Calculated properties

At the PET-OMat-S (machine-learned potential) level, kesterite-type Cu<sub>2</sub>ZnGeSe<sub>4</sub> shows a lowest zone-centre optic mode frequency (negative when imaginary) of 60.31 1/cm, a lattice thermal conductivity at room temperature, averaged over x, y and z of 4.894 W/(m·K), a 300 K lattice thermal conductivity (LTC) transverse to the c axis of 4.740 W/(m·K), a κ<sub>L</sub> along the c axis at room temperature of 5.201 W/(m·K) and an average κ<sub>L</sub> at room temperature (isotopically pure) of 4.952 W/(m·K). Measurements on Cu2ZnGeSe4 (phase not stated) find a thermal conductivity of 3.21 W/(m K) (300 K).

According to LDA (VWN), Co<sub>7</sub>Ag in Fm-3m (same cell size and shape as Co<sub>7</sub>Cu) has a magnetic moment of 1.4 μB per atom.

At the r2SCAN meta-GGA level, B2AsN in P-4m2 (at 8 GPa) (remark: doubtful: the gap is so narrow that the bands may be crossed or inverted) shows a calculated energy band gap of 0.1 eV.

At the optB88-vdW level, Li<sub>2</sub>ZnBr<sub>4</sub> in I-4 shows a K<sub>0</sub> of 18 GPa.